Calculated properties

r2SCAN meta-GGA predicts that RhIrGa2 (Fm-3m, no. 225) has a magnetic moment of 0.00 μB per atom.
r2SCAN meta-GGA predicts that NiIr5Si2 (Fmm2, no. 42) has a calculated density of 16.78 g/cm^3, a cohesion energy of 6.57 eV/atom and a D(EF) of 0.52 per eV per atom.